Within r2SCAN (on a learned potential's structures, which DFT didn't relax again where its forces were small, with any size correction from that potential's own relaxations), double perovskite Ba2ScTaO6 (Fm-3m) (ion: O, by: vacancy, directions: 1) is found to have an activation energy for oxygen vacancy hopping of 1.30 eV.